Computed values

PET-MAD-S 1.6+D3(BJ) (machine-learned potential) predicts that C₆H₂₂Br₄N₂Sn (P-1) (pressurized to 2 GPa) (remark: without LO-TO splitting) has a highest optical phonon frequency at Γ of 3208 cm^-1.
PBEsol gives MoIr3Pt2 (C2/m) a volumetric mass density of 20.30 g cm⁻³, an average nearest-neighbour interatomic distance of 2.701 Å, a unit-cell parameter a of 9.088 Å, a b lattice parameter of 2.741 Å, a c of 7.716 Å and a ∠(a, c) of the conventional cell of 115.2 degrees.
HSE06 gives MnCoIn (I4mm) a calculated bandgap of 0.0 eV.
MACE-MPA-0 (machine-learned potential) gives CrPtAl (P6₃/mmc) (remark: not the ground state) a minimum optical phonon frequency ω_min at the Γ point (imaginary modes negative) of 57.97 cm^-1.
r2SCAN+SOC predicts that Ta₂Fe₃Ni (R-3m) (all spins aligned parallel) has a density of electronic states g(E) within roughly 0.2 eV on either side of the Fermi level of 0.802 states/eV per atom, a maximum spin magnetic moment on a single atom of 1.749 μ_B and a maximum magnitude of the site-projected orbital moment of 0.042 μ_B.
r²SCAN predicts that W₂Sn₃S₂Se₈ (P3m1) has a density of electronic states g(E) within roughly 0.4 eV on either side of the Fermi level of 0.253 states/eV per atom.
r²SCAN predicts that ScPb₂TaO₆ (P4/mbm) has an atomic volume of 13 Å3/atom.
DD-RSH-CAM gives α-quartz silicon dioxide (P3₂21) ([11-20]–[0001] shear strain: +3.6%) an optical absorption threshold at 10 per micron of 12.38 eV, an optical reflectance for 589 nm light of 3.163 %, a n(589 nm) of 1.433, an optical constant k at λ = 589 nm of 0.000, a n(193 nm) of 1.479 and an optical constant k at λ = 193 nm of 0.000. In experiments on unstrained SiO2 (quartz, P3121), the refractive index is 1.54 (rounded).
HSE06 predicts that CaAl₂Bi₂ (P6₃/mmc) (at the lattice parameters of CaIn₂Bi₂) has a calculated bandgap of 0.0 eV.
PBEsol gives In2Ga2NAs3 (P3m1) an atomic volume of 22 Å3/atom.
BEEF-vdW predicts that Co₇Pt (P-6m2) has a total magnetic moment per atom of 1.5 μB/atom.
r²SCAN gives Hf₅Zn₃ (P4/mmm) (-3% biaxial strain parallel to (001)) an atomic volume of 19 Å3/atom.